Simulation summary

[HSE06 on r2SCAN geometries] amorphous InGaZnO4 of low density (5.53 g/cm³), O atom (bonded to 1 In, 1 Ga and 2 Zn; 3.09 Å from the defect) at interstitial H (charge -1; as H on metal; nearest metals Zn at 1.7 Å, Zn at 1.9 Å, Zn at 2.1 Å, Ga at 2.7 Å and Zn at 2.7 Å) (remark: such values missed their lab check; a learned potential made the glass; usually not the lowest form at this charge): ¹⁷O quadrupole coupling C_Q (eQV_zz/h) = 2.34 MHz